Computed values

formula	system	method	remark	result
amorphous InGaZnO4	O atom (bonded to 1 In, 1 Ga and 2 Zn; 3.89 Å from the defect) at interstitial H (charge +1; as a hydroxyl; nearest metals Zn at 2.4 Å, In at 2.7 Å, In at 2.9 Å, Zn at 2.9 Å and In at 2.9 Å)	r²SCAN	not checked against measurements; a learned potential made the glass; includes a lasting rearrangement of the glass; without the cell's charged background, about 0.2 eV higher per unit of positive charge; with the core hole its sign may differ	initial-state O 1s core-level shift (CLS) from the mean O binding energy in the defect-free film 0.40 eV; change in the atom's initial-state O 1s binding energy on introducing the defect 0.39 eV
Pca2_1 HfO2:(Al,Gd) with 3.12% Al and 3.12% Gd on the cation sublattice and 1.56% charge-compensating V_O on the O sublattice	fully relaxed, one Hf30AlGdO63 special quasirandom structure (SQS), single-domain, x_1 along the long axis and x_3 along P, with P referenced to fluorite	LDA	not checked against measurements	C11 382 GPa; C22 399 GPa; C33 392 GPa; C23 135 GPa; C13 122 GPa; C12 155 GPa
the gas-phase dissociation TaH2Cl3 → TaH2Cl2 + Cl	-	CCSD(T)//ωB97X-D3(BJ)	not checked against measurements	BDE at 0 K 4.14 eV
Si(100)-(2×1), with one OH and one H on each dimer, and every OH on the same side of the row, after replacing 3.4 OH per nm² by Cl	1.18 nm² cell	RPBE//r2SCAN+rVV10	r2SCAN+rVV10 missed its lab check on level shifts	change in the vacuum level from the unmodified surface, with potentials aligned deep in the slab 0.94 eV